Simulation summary

a-InZnO (In:Zn = 1:1), O atom (bonded to 2 In and 2 Zn; 3.37 Å from the defect) at interstitial H (charge -1; as a hydroxyl; nearest metals Zn at 2.4 Å, Zn at 2.4 Å, Zn at 2.5 Å, In at 2.7 Å and In at 3.0 Å); HSE06 on r²SCAN geometries (remark: such values missed their lab check; a learned potential made the glass; it may ionize in a larger cell; metals trap two of the electrons, and in HSE06 such forms are almost never as stable as charge +1); quadrupole coupling C_Q of ¹⁷O: 2.55 MHz
amorphous InGaZnO4, O atom (bonded to 1 In, 1 Ga and 1 Zn; 3.84 Å from the defect) at interstitial H (charge +1; as a hydroxyl; nearest metals Zn at 2.3 Å, Zn at 2.3 Å, Zn at 2.6 Å, Zn at 2.6 Å and In at 2.8 Å); DFT-r2SCAN (remark: such values missed their lab check; a learned potential made the glass; the sign means little, as η is near 1); quadrupole coupling C_Q of ¹⁷O: 4.45 MHz; field-gradient asymmetry η: 0.91
amorphous indium gallium zinc oxide with an atomic ratio of In:Ga:Zn = 4:1:1, O atom (bonded to 2 In, 1 Ga and 1 Zn at 2.00 to 2.28 Å), pristine, quenched model 4; r²SCAN with semicore states (remark: such values missed their lab check; a learned potential made the glass; the sign means little, as η is near 1); quadrupole coupling C_Q of ¹⁷O: -4.22 MHz
amorphous indium gallium zinc oxide with an atomic ratio of In:Ga:Zn = 4:2:3, O atom (bonded to 3 In at 2.12 to 2.21 Å), pristine, quenched model 6; r²SCAN with semicore states (remark: such values missed their lab check; a learned potential made the glass); quadrupole coupling C_Q of ¹⁷O: 4.09 MHz
amorphous In-Ga-Zn oxide (In:Ga:Zn = 1:3:2), O atom (bonded to 1 In and 2 Ga at 1.86 to 2.13 Å), defect-free, quenched sample 7; DFT-r2SCAN (remark: such values missed their lab check; a learned potential made the glass); quadrupole coupling C_Q of ¹⁷O: 4.12 MHz; field-gradient asymmetry η: 0.67
a-InZnO (In:Zn = 1:2), O atom (bonded to 3 In and 1 Zn; 3.10 Å from the defect) at an O vacancy holding one H (charge -1; as H on metal; the missing O was bonded to 4 In; nearest metals In at 1.9 Å, In at 2.2 Å, In at 2.3 Å, In at 2.7 Å and Zn at 2.9 Å); DFT-r2SCAN (remark: such values missed their lab check; a learned potential made the glass; it may ionize in a larger cell; metals trap two of the electrons, and in HSE06 such forms are almost never as stable as charge +1); quadrupole coupling C_Q of ¹⁷O: -2.05 MHz; field-gradient asymmetry η: 0.32
amorphous indium gallium zinc oxide with an atomic ratio of In:Ga:Zn = 1:2:1, O atom (bonded to 2 Ga and 1 Zn at 1.86 to 2.06 Å), pristine, quenched model 1; r²SCAN with semicore states (remark: such values missed their lab check; a learned potential made the glass); quadrupole coupling C_Q of ¹⁷O: 3.71 MHz
Ga₂O₃ in the amorphous state, O atom (bonded to 3 Ga; 3.26 Å from the defect) at interstitial H (charge -1; as H on metal; nearest metals Ga at 1.5 Å, Ga at 3.0 Å, Ga at 3.1 Å, Ga at 3.1 Å and Ga at 3.2 Å); DFT-r2SCAN (remark: such values missed their lab check; a learned potential made the glass; usually not the lowest form at this charge); quadrupole coupling C_Q of ¹⁷O: 5.40 MHz; field-gradient asymmetry η: 0.27
amorphous In-Ga-Zn oxide (In:Ga:Zn = 1:1:2), O atom (bonded to 1 In, 1 Ga and 2 Zn at 1.89 to 2.29 Å), defect-free, quenched sample 1; HSE06 on r²SCAN geometries (remark: such values missed their lab check; a learned potential made the glass); quadrupole coupling C_Q of ¹⁷O: 4.56 MHz
amorphous indium gallium zinc oxide with an atomic ratio of In:Ga:Zn = 5:1:3, O atom (bonded to 3 In; 3.38 Å from the defect) at an O vacancy holding one H (charge -1; as H on metal; the missing O was bonded to 1 Ga and 2 Zn; nearest metals In at 1.6 Å, In at 1.8 Å, Zn at 1.9 Å, Zn at 3.5 Å and In at 3.6 Å); HSE06 on r²SCAN geometries (remark: such values missed their lab check; a learned potential made the glass; it may ionize in a larger cell; metals trap two of the electrons, and in HSE06 such forms are almost never as stable as charge +1); quadrupole coupling C_Q of ¹⁷O: 4.35 MHz
amorphous indium gallium zinc oxide with an atomic ratio of In:Ga:Zn = 3:1:2, O atom (bonded to 3 In and 1 Zn; 2.95 Å from the defect) at an O vacancy holding one H (charge +1; as H on metal; the missing O was bonded to 4 In; nearest metals In at 2.1 Å, In at 2.3 Å, In at 2.3 Å, In at 2.5 Å and Ga at 3.5 Å); LAK on r²SCAN geometries (remark: such values missed their lab check; a learned potential made the glass; the sign means little, as η is near 1); quadrupole coupling C_Q of ¹⁷O: 2.66 MHz
amorphous In-Ga oxide (In:Ga = 1:5), O atom (bonded to 3 Ga; 1.73 Å from the defect) at interstitial H (charge -1; as a hydroxyl; nearest metals Ga at 2.6 Å, Ga at 2.6 Å, Ga at 2.7 Å, Ga at 2.8 Å and Ga at 2.8 Å); LAK on r²SCAN geometries (remark: such values missed their lab check; a learned potential made the glass; metals trap two of the electrons, and in HSE06 such forms are almost never as stable as charge +1; includes a lasting rearrangement of the glass); quadrupole coupling C_Q of ¹⁷O: 3.61 MHz
a-GaZnO (Ga:Zn = 5:1), O atom (bonded to 2 Ga and 2 Zn at 1.87 to 2.26 Å), pristine, quenched model 1; LAK on r²SCAN geometries (remark: such values missed their lab check; a learned potential made the glass); quadrupole coupling C_Q of ¹⁷O: 3.26 MHz
amorphous indium gallium zinc oxide with an atomic ratio of In:Ga:Zn = 1:1:4, O atom (bonded to 1 In, 1 Ga and 1 Zn; 1.59 Å from the defect) at interstitial H (charge +1; as a hydroxyl; nearest metals Zn at 2.5 Å, In at 2.6 Å, Ga at 2.7 Å, In at 2.8 Å and Zn at 2.9 Å); DFT-r2SCAN (remark: such values missed their lab check; a learned potential made the glass); quadrupole coupling C_Q of ¹⁷O: -3.40 MHz; field-gradient asymmetry η: 0.89
amorphous indium gallium zinc oxide with an atomic ratio of In:Ga:Zn = 2:1:1, O atom (bonded to 3 In; 3.83 Å from the defect) at interstitial H (charge -1; as a hydroxyl; nearest metals In at 2.5 Å, In at 2.7 Å, Zn at 2.7 Å, In at 2.8 Å and Ga at 3.0 Å); LAK on r²SCAN geometries (remark: such values missed their lab check; a learned potential made the glass; metals trap two of the electrons, and in HSE06 such forms are almost never as stable as charge +1; includes a lasting rearrangement of the glass); quadrupole coupling C_Q of ¹⁷O: 4.48 MHz
amorphous In-Ga oxide (In:Ga = 1:1), O atom (bonded to 2 In and 1 Ga; 2.63 Å from the defect) at an O vacancy (charge 0; the missing O was bonded to 1 In and 2 Ga; nearest metals Ga at 1.6 Å, In at 2.2 Å, Ga at 3.1 Å, Ga at 3.7 Å and In at 3.8 Å); LAK on r²SCAN geometries (remark: such values missed their lab check; a learned potential made the glass; the sign means little, as η is near 1); quadrupole coupling C_Q of ¹⁷O: 4.26 MHz
amorphous indium gallium zinc oxide with an atomic ratio of In:Ga:Zn = 10:1:1, O atom (bonded to 3 In and 1 Ga at 1.82 to 2.46 Å), pristine, quenched model 1; HSE06 on r²SCAN geometries (remark: such values missed their lab check; a learned potential made the glass); quadrupole coupling C_Q of ¹⁷O: 3.64 MHz
amorphous indium gallium zinc oxide with an atomic ratio of In:Ga:Zn = 5:1:6, O atom (bonded to 2 In and 2 Zn at 1.97 to 2.33 Å), pristine, quenched model 2; LAK on r²SCAN geometries (remark: such values missed their lab check; a learned potential made the glass; the sign means little, as η is near 1); quadrupole coupling C_Q of ¹⁷O: 2.03 MHz
amorphous indium gallium zinc oxide with an atomic ratio of In:Ga:Zn = 3:2:1, O atom (bonded to 1 In, 2 Ga and 1 Zn; 3.64 Å from the defect) at interstitial H (charge -1; as a hydroxyl; nearest metals Zn at 2.6 Å, Ga at 2.6 Å, In at 2.8 Å, Ga at 2.9 Å and Zn at 3.3 Å); LAK on r²SCAN geometries (remark: such values missed their lab check; a learned potential made the glass; metals trap two of the electrons, and in HSE06 such forms are almost never as stable as charge +1; includes a lasting rearrangement of the glass); quadrupole coupling C_Q of ¹⁷O: 3.01 MHz
amorphous indium gallium zinc oxide with an atomic ratio of In:Ga:Zn = 1:4:1, O atom (bonded to 2 In and 1 Ga; 3.18 Å from the defect) at interstitial H (charge -1; as H on metal; nearest metals Ga at 1.6 Å, Ga at 2.9 Å, Ga at 3.1 Å, In at 3.2 Å and In at 3.2 Å); HSE06 on r²SCAN geometries (remark: such values missed their lab check; a learned potential made the glass; usually not the lowest form at this charge; includes a lasting rearrangement of the glass); quadrupole coupling C_Q of ¹⁷O: 4.55 MHz
amorphous In-Ga-Zn oxide (In:Ga:Zn = 1:3:6), O atom (bonded to 1 Ga and 2 Zn; 2.81 Å from the defect) at interstitial H (charge -1; as H on metal; nearest metals Ga at 1.7 Å, Zn at 1.8 Å, Ga at 2.2 Å, Ga at 2.6 Å and In at 3.5 Å); LAK on r²SCAN geometries (remark: such values missed their lab check; a learned potential made the glass; usually not the lowest form at this charge); quadrupole coupling C_Q of ¹⁷O: 4.00 MHz
In₂O₃ in the amorphous state, O atom (neighbours In at 2.03 Å (which has 5 O), In at 2.21 Å (5 O), In at 2.29 Å (6 O), In at 2.29 Å (6 O); 2.66 Å from the defect) at an O vacancy holding one H (charge +1; as H on metal; the missing O was bonded to 4 In; nearest metals In at 1.9 Å, In at 2.2 Å, In at 2.3 Å, In at 2.5 Å and In at 3.7 Å); HSE06 on r²SCAN geometries (remark: such values missed their lab check; a learned potential made the glass); quadrupole coupling C_Q of ¹⁷O: 3.24 MHz; field-gradient asymmetry η: 0.47